Formula, Symmetry, Functional, Largest long-lived d-shell local moment in the paramagnetic state [Bohr magnetons], Maximum instantaneous local moment of a d shell [Bohr magnetons], m*/m_band
Nb₂Si₂BiSb, "P4mm, no. 99", PBEsol+DMFT, 0.062, 1.726, 1.069